Calculated properties

(100) orthorhombic SrAu2SnS4 surface [I222, #23], 12.9 Å thick film by HSE06 => EA 3.80 eV
trigonal MnCo [P-3m1, #164] by r2SCAN => V/N 10.1 Å^3/atom
rhombohedral Rb3NbSe3Te [R3m, #160], point defect Nb(Te)⁰, relative to the pure elements, supercell of 32 atoms by vdW-DF-cx (remark: doubtful: it includes the strain energy of another functional's geometry) => E_form 7.50 eV
sphalerite (ZnS), point defect Pb(Zn), substituted fraction x = 1/16 by r2SCAN => lattice parameter a 5.459 Å, average distance from the impurity site to the 4 nearest atoms 2.756 Å, volumetric strain based on volume per atom 3.958 %
monoclinic Na2YBiTe4 [P2/m, #10], point defect Sn(Bi), substituted fraction x = 1/4 by HSE06 (remark: doubtful: it includes the strain energy of another functional's geometry) => energy of substitution 0.57 eV
tetragonal ordered Mg0.2Cd0.8O [I-4, #82] by SevenNet-l3i5 (machine-learned potential) => V/N 16.0 Å^3/atom
pyrite-type GeN2 [Pa-3], (001) surface, 11.7 Å film by HISS => EA 2.89 eV
rhombohedral PtNi3GeSi3 [R3, #146], point defect Co(Pt), substituted fraction x = 1/4 by r2SCAN => energy of substitution -0.47 eV
TiRuCoGe [F-43m], (110) surface, 6.3 Å film by HSE06 => calculated bandgap 0.00 eV
orthorhombic TiIrSi [Pnma, #62], point defect Hf(Ti), doped with 25% hafnium by TASK => density of states within about 0.4 eV of the Fermi energy 0.541 states/eV per atom
trigonal Ti8Al2CN5 [P-3m1, #164] by OFR2 (remark: doubtful: it includes the strain energy of another functional's geometry) => formation energy from the elements -1.55 eV/atom
rhombohedral KGdTe2 [R-3m, #166] by HSE12 => magnetic moment per atom 1.75 Bohr magnetons per atom
monoclinic Y6P2Sb3As [Cm, #8] by HSE06 => density of states within about 0.4 eV of the Fermi energy 0.113 states/eV per atom, E_mix (ref. Y3PSb2 and Y3PAs2, both P-3m1) 10.62 meV/atom
(101) tetragonal RbSrSb surface [P4/nmm, #129], 9.3 Å thick film by rSCAN => valence band maximum below the vacuum level 2.93 eV
orthorhombic Hf3Ir3Co3AlIn2 [Imm2, #44] by r2SCAN => crystallographic density Dx 13.54 g/cm^3, average nearest-neighbor distance 2.684 Å, lattice parameter a 4.464 Å, lattice parameter b 13.40 Å, cell length c 6.336 Å, average nearest-neighbor distance around Al (CN = 8) 2.666 Å
rhombohedral Rb3SbF6 [R3, #146], point defect O(F) (site 1 of 2), substituted fraction x = 1/24 by PBEsol => calculated largest eigenvalue gap in the neighborhood of the Fermi level 2.417 eV, calculated electronic gap between occupied and empty levels 0.266 eV
211 MAX phase Ti2AlC by TM => density of states within about 0.4 eV of the Fermi energy 0.387 states/eV per atom
trigonal NaMgCuF6 [P312, #149] by SevenNet-l3i5 (machine-learned potential) (remark: without LO-TO splitting) => maximum zone-center phonon frequency (no LO-TO splitting) 440 1/cm
Ba2Rh [P-3m1], (11-20) surface, 11.1 Å film by r2SCAN => surface formation energy 0.31 J m⁻²
SrBiCuS3 [Cmcm] by PBEsol => E_onset (α = 10 μm⁻¹) 2.024 eV, reflectance at 589 nm 35.57 %, refractive index at a wavelength of 589 nm 3.870, extinction coefficient k at 589 nm 0.556, refractive index at a wavelength of 193 nm 1.468, extinction coefficient k at 193 nm 2.034
tetragonal Y4InSe3 [I4/mmm, #139], point defect H(i)⁰, 32-atom simulation cell by LDA => density of states within about 0.4 eV of the Fermi energy 0.318 states/eV per atom
cubic TiCu2 [Fd-3m, #227], point defect Ta(Ti), substituted fraction x = 1/8 by PBEsol+DMFT => highest long-lived on-site d-electron moment in the paramagnetic (PM) phase 0.961 μ_B, instantaneous d-shell moment (maximum over sites) 1.853 μ_B
(11-20) rhombohedral SrPdF6 surface [R-3m, #166], 7.3 Å thick film by TASK => EA 6.21 eV
triclinic TaWS3Se [P1, #1] by rVV10 => density of states within about 0.4 eV of the Fermi energy 0.488 states/eV per atom
tetragonal Y2RhAl8 [P4/mmm, #123] by PBEsol => bulk modulus K 93 GPa
(110) cubic MoMn2Ga surface [Fm-3m, #225], 6.2 Å thick film by PBEsol => E_vac − EF 4.81 eV
BaTiS4 [C2/c], (001) surface, 11.1 Å film by HSE06 (remark: doubtful: it includes the strain energy of another functional's geometry) => surface formation energy 0.24 J m⁻²
MgScZr2, (110) slab, thickness of about 9 Å, with substitution of the outermost Mg by Li by r2SCAN => density of states within about 0.2 eV of the Fermi energy 1.332 states/eV per atom
monoclinic ZrTiTe3 [P21/m, #11] by vdW-DF3-opt2 => density of states within about 0.2 eV of the Fermi energy 0.620 states/eV per atom
SnPb5S3Te3 [Cm] by HSE06 => median optical transition energy E_med 2.920 eV
rhombohedral Na3Bi3ZrS8 [R-3m, #166] by HSE06 => formation energy from the elements -0.97 eV/atom
orthorhombic La2Cu2O5 [Pbam, #55], point defect As(Cu), substituted fraction x = 1/8 by r2SCAN => energy of substitution -0.19 eV